- amorphous In-Ga-Zn oxide (In:Ga:Zn = 1:1:4), Ga atom (bonded to 4 O; 3.85 Å from the defect) at an O vacancy holding one H (charge +1; as H on metal; the missing O was bonded to 1 In and 3 Zn; nearest metals Zn at 1.7 Å, Zn at 1.9 Å, In at 2.2 Å, Zn at 2.5 Å and Ga at 3.6 Å): LAK on r²SCAN geometries (remark: such values missed their lab check; a learned potential made the glass) ⁷¹Ga C_Q -16.9 MHz
- amorphous indium gallium zinc oxide with an atomic ratio of In:Ga:Zn = 3:1:2, Ga atom (bonded to 4 O at 1.80 to 1.87 Å), defect-free, quenched sample 1: LAK on r²SCAN geometries (remark: such values missed their lab check; a learned potential made the glass) ⁷¹Ga C_Q -16.9 MHz